With r2SCAN ΔSCF on r2SCAN+rVV10 geometries, we obtain for an O atom (bonded to C, and to Ga of the surface; accepting an H bond from O) of intact adsorbed HCOOH on hydroxyl-terminated beta-Ga2O3 (010) surface carrying 5.8 OH/nm² at terminal sites and 5.8 OH/nm² at bridging sites (θ = 0.73 nm⁻²) (remark: its lab check passed, but had no case like this; partly dissociated, with a bond stretched by over 18%; at best metastable, as a reacted form is lower) a binding energy E_b of the oxygen 1s level with respect to the vacuum level of the surface without adsorbates (calibrated to one measured line) of 537.82 eV, an E_B(O 1s) − E_B(substrate O 1s) of 2.08 eV, an initial-state O 1s chemical shift referenced to the substrate signal of 1.11 eV and a relaxation contribution to the O 1s chemical shift with respect to the substrate peak of 0.97 eV.

With HSE06 ΔSCF on r2SCAN+rVV10 geometries, we obtain for a surface O atom (bonded to H and 3 Mg, and to Ga of the adsorbate; donating 2 H bonds to O; 0.3 Å above the adsorbate-free surface's top heavy atom) beside intact adsorbed GaMe3 on (111) facet of MgO, hydroxylated to 13.1 bridging OH per nm² (θ = 1.09 nm⁻²) (remark: its lab check passed, but had no case like this) a binding energy E_b of the oxygen 1s level with respect to the vacuum level of the surface without adsorbates (calibrated to one measured line) of 534.37 eV and an E_B(O 1s) − E_B(substrate O 1s) of 2.28 eV.

Calculations on an O atom (in AlClHO; bonded to H and Al; accepting an H bond from O) of the adsorbed product of the step O-AlCl2* + H2O → O-AlCl(OH)* + HCl (earlier: AlCl3 monomer binds at O-H and loses Cl as HCl) on La2O3(0001) (hexagonal, hydroxylated, 10.0 OH/nm²) (θ = 0.83 nm⁻²) with PBEsol ΔSCF on r2SCAN+rVV10 geometries (remark: its lab check passed, but had no case like this; one of several forms of this termination; the surface is metastable, as it has a lower form; the product may have lower forms; a little less sure, as it converged slowly) yield a binding energy E_b of the oxygen 1s level with respect to the vacuum level of the surface without adsorbates (calibrated to one measured line) of 535.63 eV.

Calculations on an O atom (in HO2; bonded to O, and to Ti of the surface) of reacted O3 (split into HO2 (with H from the slab, on Ti) and O (on Ti)) on TiN(111) with a full NH adlayer extending the nitrogen sublattice (θ = 1.08 nm⁻²) with RPBE ΔSCF on r2SCAN+rVV10 geometries (remark: its lab check passed, but had no case like this; an idealized termination; other products may be lower) yield an O 1s core-level binding energy (CLBE, Fermi-level reference, aligned to one measured peak) of 530.85 eV.

With r2SCAN ΔSCF on r2SCAN+rVV10 geometries, we obtain for a surface O atom (bonded to H and Si, and to Mg of the adsorbate; 0.4 Å below the adsorbate-free surface's top heavy atom; one of 2 alike) beside intact adsorbed MgCp2 on a-SiO2 (4.1 OH/nm²) (θ = 0.69 nm⁻²) (remark: its lab check passed, but had no case like this; one small patch, and a learned potential made the glass; the surface is metastable, as it has a lower form; partly dissociated, with a bond stretched by over 18%) a binding energy E_b of the oxygen 1s level with respect to the vacuum level of the surface without adsorbates (calibrated to one measured line) of 538.37 eV, an E_B(O 1s) − E_B(substrate O 1s) of 0.17 eV, an initial-state O 1s chemical shift referenced to the substrate signal of 0.16 eV and a relaxation contribution to the O 1s chemical shift with respect to the substrate peak of 0.01 eV.

Calculations on an O atom (bonded to 3 Ta of the surface) of reacted OH (split into O (on Ta) and H (on Ta)) on bare Ta(110) (coverage 0.81 per nm²) with r2SCAN ΔSCF on r2SCAN+rVV10 geometries (remark: other products may be lower) yield an O 1s core-level binding energy (CLBE, Fermi-level reference, aligned to one measured peak) of 530.53 eV.

Calculations on a surface O atom (bonded to 2 Zn, and to Ga of the adsorbate; 0.2 Å above the adsorbate-free surface's top heavy atom) beside the adsorbed product of the step O-H* + GaCl3 → O-GaCl2* + HCl on hydroxylated wurtzite ZnO(0001) with a bridging OH density of 5.6 × 10¹⁴ cm⁻² (θ = 0.92 nm⁻²) with r2SCAN ΔSCF on r2SCAN+rVV10 geometries (remark: its lab check passed, but had no case like this; the slab has an unscreened polarization field; the slab's own field lowers the top's lines by roughly 0.2 eV against the substrate's; the product may have lower forms) yield a binding energy E_b of the oxygen 1s level with respect to the vacuum level of the surface without adsorbates (calibrated to one measured line) of 532.81 eV, an E_B(O 1s) − E_B(substrate O 1s) of -0.46 eV and an initial-state O 1s chemical shift referenced to the substrate signal of -0.66 eV.

With r2SCAN ΔSCF on r2SCAN+rVV10 geometries, we obtain for an O atom (bonded to C, and to Hf of the surface) of intact adsorbed dicobalt hexacarbonyl tert-butylacetylene on F-terminated m-HfO2(-111) (18.3 F nm⁻²) (θ = 0.76 nm⁻²) (remark: its lab check passed, but had no case like this; the surface is metastable, as it has a lower form; a bond of the surface opens; less sure, as electrons probably drifted into a level that the hole pulls down) a binding energy E_b of the oxygen 1s level with respect to the vacuum level of the surface without adsorbates (calibrated to one measured line) of 539.67 eV, an E_B(O 1s) − E_B(substrate O 1s) of 1.83 eV and a relaxation contribution to the O 1s chemical shift with respect to the substrate peak of 0.42 eV.